BaMg₄SiAs₂ [#123]; HSE06; computed VBM–CBM gap: 0.84 eV
Ca₂NiH₅ [#31]; r2SCAN; computed VBM–CBM gap: 0.24 eV
RaBaPbO₄ [#123]; TASK; computed VBM–CBM gap: 1.75 eV
Lu3Sb5O12 [I-43m]; r2SCANh; computed VBM–CBM gap: 4.25 eV
Ba₂LaTaAs₅ [#11]; r2SCAN; computed VBM–CBM gap: 0.00 eV
TaI₃Br₂ [#59]; HSE06; computed VBM–CBM gap: 2.76 eV
LiYTe₂ [#122]; HSEsol; computed VBM–CBM gap: 2.84 eV
InSnBr₃ [#63]; HSE06; computed VBM–CBM gap: 2.23 eV
Rb₂LuInBr₆ [#7]; HSE06; computed VBM–CBM gap: 4.30 eV
Li₂AgLuCl₆ [#163]; HSE06; computed VBM–CBM gap: 5.41 eV
RbF2 [I4/mmm]; PBE0; computed VBM–CBM gap: 5.32 eV
Ca₅Pt₂Bi [#140]; r2SCAN; computed VBM–CBM gap: 0.00 eV
LaMnSbO₆ [#149]; r2SCAN+U; computed VBM–CBM gap: 3.01 eV
TlLa₂Cl₇ [#146]; HSE06; computed VBM–CBM gap: 5.65 eV
Li₅Lu₂B₂ [#187]; PBE; computed VBM–CBM gap: 0.00 eV
LiMg₂AlS₄ [#31]; r2SCANh; computed VBM–CBM gap: 5.14 eV
SrBiSe2F [P4/nmm]; HSE06+D3; computed VBM–CBM gap: 0.91 eV
Mn(SeO₃)₂ [#14]; HSE06; computed VBM–CBM gap: 3.49 eV
NaLi₅(CO₃)₃ [#1]; HSE06; computed VBM–CBM gap: 6.84 eV
RhO(OH) [P212121]; r2SCAN+D4; computed VBM–CBM gap: 1.38 eV
CsTlY2Te4 [R-3m]; r2SCAN+rVV10; computed VBM–CBM gap: 1.20 eV
B1 ZnO; r2SCANh; computed VBM–CBM gap: 2.54 eV [expt.: ZnO (hexagonal): band gap 3.2 eV (300 K, direct)]
Mg2ZrSe4 [Cmmm]; r2SCAN; computed VBM–CBM gap: 1.18 eV
AgCuAl2Te4 [I-4]; r2SCAN+rVV10; computed VBM–CBM gap: 1.59 eV
RbBeP [Cmcm]; r2SCAN+rVV10; computed VBM–CBM gap: 1.11 eV
NaBaH₃ [#221]; HSE06; computed VBM–CBM gap: 3.12 eV
NaCuS [#63]; HSE06; computed VBM–CBM gap: 2.68 eV
TiO2 [Im-3m]; r2SCAN+U; computed VBM–CBM gap: 3.96 eV [expt.: TiO2 (anatase, I41/amd): band gap 3.2 eV]
Na₃AgBi₂O₆ [#5]; HSE06; computed VBM–CBM gap: 2.30 eV
Ag₂FeO₂ [#164]; r2SCAN; computed VBM–CBM gap: 0.00 eV
rock-salt CdS [Fm-3m]; r2SCAN; computed VBM–CBM gap: 0.73 eV [expt.: CdS (greenockite, P63mc): band gap 2.4 eV]
CsK₂AuO₂ [#58]; HSE06; computed VBM–CBM gap: 2.97 eV